## (100) LaTaO4 surface (I-4m2, no. 119), 4.0 Å slab
HSE06@PBE results
calculated lowest direct bandgap: 6.112 eV

## Bi2SSeTe (R3m, no. 160), sheet, layer count 1
PBE+D3 results
remark: doubtful
electron affinity: 4.60 eV

## IrCoAl2 (Fm-3m, no. 225)
RPBE results
N(E) within ~0.2 eV of EF: 0.395 states/eV per atom
mean Fermi velocity ⟨vF⟩: 3.436 10⁵ m/s

## (11-20) HgTiN2 surface (P3m1, no. 156), 5.1 Å slab
LDA results
ionization potential (IP): 4.97 eV

## covellite CuS, neutral Cu vacancy (4-fold site), Cu-rich environment, 36 atoms per supercell
LDA results
remark: doubtful: it includes the strain energy of another functional's geometry
energy of formation: 1.00 eV

## (11-20) InAlPAs surface (R3m, no. 160), 8.2 Å slab
PBEsol results
electron affinity: 4.03 eV

## (11-20) SiGe surface (P3m1, no. 156), H-capped slab of thickness 5.9 Å
PBEsol results
ionization potential (IP): 4.69 eV

## (110) Pt2Mo-type MoNi2 surface, 4.2 Å slab
MACE-MPA-0 (machine-learned potential) results
specific surface energy: 1.98 J m⁻²